Computed values

With DFT-r2SCAN, we obtain for YMgPd6 in P4/mmm a stiffness coefficient c11 of 168 GPa, a stiffness coefficient c12 of 119 GPa, a stiffness coefficient c13 of 126 GPa, a stiffness coefficient c33 of 164 GPa, a stiffness coefficient c44 of 71.7 GPa and a stiffness coefficient c66 of 65.0 GPa.

Calculations on Ni4O(PO4)2 in P-1 with r²SCAN+U yield a distance to the convex hull of 41 meV atom⁻¹ and a theoretical density of 4.47 g/cm³.

Calculations on Sn7In5 in #25 with DFT-r2SCAN yield a tin 5p occupation number per atom of 2.3 and a mean energy of the filled tin 5p states measured from the Fermi level of -3.23 eV.

With DFT-r2SCAN, we obtain for RhCoTi6 in #139 a V/N of 15.5 A^3/atom.

Calculations on CrDyB4 in #55 with DFT-r2SCAN yield an enthalpy of formation of -0.72 eV/atom.

With DFT-r2SCAN, we obtain for Mn4Se2S3 in #12 a bulk modulus K of 60 GPa.

Calculations on LaBiSnO6 in P-31c with DFT-r2SCAN yield a bismuth 6p occupation number per atom of 1.1, an occupied Bi 6p band center relative to the valence band maximum of -3.47 eV, a tin 5s occupation number per atom of 0.6, an occupied Sn 5s band center relative to the valence band maximum of -5.45 eV, a tin 5p occupation number per atom of 0.9 and an occupied Sn 5p band center relative to the valence band maximum of -3.08 eV.

With DFT-r2SCAN, we obtain for Eu(OH)At in Pnma a DOS effective mass m_d* of the conduction band of 0.16 m₀, an effective density of states in the conduction band at 300 K of 1.6e+18 cm^-3, a spacing of the two lowest conduction bands in the spin channel of the CBM of 0.72 eV, a separation between E_c↑ and E_c↓ of 0.36 eV, an effective hole mass for density of states calculations of 37 m₀ and a N_v at 300 K of 5.6e+21 cm^-3.